Simulation summary

## PdZn2In (space group Cmcm)
DFT (r2SCAN) results
unscreened free-electron (Drude) plasma energy: 7.02 eV
minimum unscreened plasma energy over polarizations: 6.09 eV
lowest plasmon energy ħω_pl: 12.15 eV
localised surface plasmon Q factor (−ε1/ε2) for 633 nm light: 0.56
solar absorptivity of the opaque material: 26 %
T_lum (film thickness 10 nm): 21 %